| crystal | symmetry | system | functional | remark | result |
|---|---|---|---|---|---|
| Zn8S5Te3 | P3m1 | - | DFT (r2SCAN) | without LO-TO splitting | maximum zone-center phonon frequency (no LO-TO splitting) 332 cm⁻¹ |
| ordered Ba0.5Sr1.5GeSe4 | #6 | - | DFT-PBEsol | - | formation energy per atom -1.3 eV per atom |
| FePd2Al3 | #164 | - | DFT-PBEsol | not the ground state | E_mix (ref. FeAl and PdAl, both Pm-3m) 40.93 meV/atom; Hill-averaged Poisson ratio 0.318; longitudinal sound speed in the polycrystalline material 5.858 km s⁻¹; shear sound speed (polycrystalline) 3.024 km s⁻¹; Debye characteristic temperature from elastic data 425.6 K |
| ordered Mg0.4Zn0.6O | #8 | - | DFT (r2SCAN) | without LO-TO splitting | maximum zone-center phonon frequency (no LO-TO splitting) 595 cm⁻¹ |
| Rb2AuI | #166 | - | BLYP | - | softest optical mode frequency at q = 0 (negative if unstable) 34.23 cm⁻¹; orientationally averaged electronic relative permittivity ε_r,∞ 2.885; directionally averaged long-wavelength refractive index 1.699; birefringence Δn (n_e − n_o) -0.002 |
| BaAuIn3 | #107 | +1% biaxial strain in the (110) plane | DFT-PBEsol | - | N(E) within ~0.2 eV of E_F 0.401 states/eV per atom; strain energy 1.462 meV/atom; avg. in-plane stress (+ = tension) 0.818 GPa |
| Sc2AlN3 | #12 | +1.5% shear strain between [010] and [100] | PET-MAD-S 1.6 (machine-learned potential) | - | strain energy 1.057 meV/atom; shear stress σ_s 2.188 GPa |
| ordered Mg0.5Cd0.5Se0.5S0.5 | #25 | - | LDA (VWN) | - | calculated energy gap 0.5 eV |